C/W(100) (bcc) with one C adatom per cell, in-plane cell area 161 Å² | DFT (r2SCAN) (remark: the bare face reconstructs in this cell) | mean W-C bond length between added atoms and the substrate: 2.19 Å
thin melt-and-quench SiC overlayer on the (100) surface of bcc W, areal atomic density of layer 44 nm⁻², 2 samples averaged, 161 Å² periodic surface cell | DFT (r2SCAN) (remark: a learned potential made the layer; the bare face reconstructs in this cell) | mean W-C bond length between added atoms and the substrate: 2.25 Å | mean W-Si bond length between added atoms and the substrate: 2.74 Å